DFT results

CsCdBr3 (P63/mmc), Br vacancy by the study of a defect in DD-RSH-CAM (with r2SCAN+rVV10's lattice and size correction) => defect's acceptor level by DD-RSH-CAM, above the valence-band top 3.97 eV, defect's deepest level by DD-RSH-CAM, from the nearer band edge 1.85 eV, anion vacancy's donor level below the conduction-band bottom, by DD-RSH-CAM 1.85 eV
β-GaSe (P63/mmc), interstitial H by the study of a defect in DD-RSH-CAM (with r2SCAN+rVV10's lattice and size correction) => defect's acceptor level by DD-RSH-CAM, above the valence-band top 1.03 eV, defect's deepest level by DD-RSH-CAM, from the nearer band edge 1.03 eV, interstitial hydrogen's donor level below the conduction-band bottom, by DD-RSH-CAM 1.15 eV, formation energy of interstitial H⁺ at the valence-band top, from H2 gas, by DD-RSH-CAM 0.87 eV
monoclinic Cu2SiS3, substitutional Al on the Si site by the study of a defect in DD-RSH-CAM (with r2SCAN's lattice and size correction) => defect's acceptor level by DD-RSH-CAM, above the valence-band top 0.93 eV, defect's deepest level by DD-RSH-CAM, from the nearer band edge 0.93 eV
GeAs2Te4 (R-3m), As vacancy defect by a hydrogen-like model (on r2SCAN+rVV10's band mass) (remark: a hydrogen-like estimate) => defect's acceptor level by DD-RSH-CAM, above the valence-band top 0.00 eV, defect's deepest level by DD-RSH-CAM, from the nearer band edge 0.01 eV
zincblende carborundum, H interstitial by the study of a defect in DD-RSH-CAM (with r2SCAN's lattice and size correction) => defect's acceptor level by DD-RSH-CAM, above the valence-band top 1.92 eV, defect's deepest level by DD-RSH-CAM, from the nearer band edge 0.53 eV, interstitial hydrogen's donor level below the conduction-band bottom, by DD-RSH-CAM 0.53 eV, formation energy of interstitial H⁺ at the valence-band top, from H2 gas, by DD-RSH-CAM 1.16 eV
KGe3AsP2 (Pmc21), interstitial H by the study of a defect in DD-RSH-CAM (with r2SCAN+rVV10's lattice and size correction) => defect's acceptor level by DD-RSH-CAM, above the valence-band top 1.53 eV, defect's deepest level by DD-RSH-CAM, from the nearer band edge 0.25 eV, interstitial hydrogen's donor level below the conduction-band bottom, by DD-RSH-CAM 0.25 eV, formation energy of interstitial H⁺ at the valence-band top, from H2 gas, by DD-RSH-CAM 0.02 eV
monoclinic As2Se3 (P21/c), interstitial N by a hydrogen-like model (on r2SCAN+rVV10's band mass) (remark: a hydrogen-like estimate) => defect's acceptor level by DD-RSH-CAM, above the valence-band top 0.08 eV
tetraboron carbide (B4C) (Cm), Cu interstitial by the study of a defect in DD-RSH-CAM (with r2SCAN's lattice and size correction) => defect's acceptor level by DD-RSH-CAM, above the valence-band top 3.38 eV
MgAl2Se2S2 (R-3m), interstitial Se by the study of a defect in DD-RSH-CAM (with r2SCAN+rVV10's lattice and size correction) => defect's acceptor level by DD-RSH-CAM, above the valence-band top 3.05 eV, defect's deepest level by DD-RSH-CAM, from the nearer band edge 0.95 eV
Na2SrO2 (P-3m1), interstitial H by the study of a defect in DD-RSH-CAM (with r2SCAN+rVV10's lattice and size correction) => defect's acceptor level by DD-RSH-CAM, above the valence-band top 4.50 eV, defect's deepest level by DD-RSH-CAM, from the nearer band edge 1.74 eV, interstitial hydrogen's donor level below the conduction-band bottom, by DD-RSH-CAM 1.74 eV, formation energy of interstitial H⁺ at the valence-band top, from H2 gas, by DD-RSH-CAM -3.13 eV
GaAl3O6 (P-1), interstitial O by the study of a defect in DD-RSH-CAM (on r2SCAN's structures) => defect's acceptor level by DD-RSH-CAM, above the valence-band top 4.20 eV, defect's deepest level by DD-RSH-CAM, from the nearer band edge 3.54 eV
beta-indium(II) selenide, Se vacancy defect by the study of a defect in DD-RSH-CAM (with r2SCAN+rVV10's lattice and size correction) => defect's acceptor level by DD-RSH-CAM, above the valence-band top 1.47 eV, distance of the Se vacancy's deepest level from a band edge, by DD-RSH-CAM 0.08 eV
orthorhombic AIS, H interstitial by the study of a defect in DD-RSH-CAM (with r2SCAN's lattice and size correction) => defect's acceptor level by DD-RSH-CAM, above the valence-band top 2.22 eV, formation energy of interstitial H⁺ at the valence-band top, from H2 gas, by DD-RSH-CAM -0.29 eV
Ag2HgSnTe3S (Cm), substitutional Na on the S site by a hydrogen-like model (on r2SCAN+rVV10's band mass) (remark: a hydrogen-like estimate) => defect's acceptor level by DD-RSH-CAM, above the valence-band top 0.03 eV, defect's deepest level by DD-RSH-CAM, from the nearer band edge 0.03 eV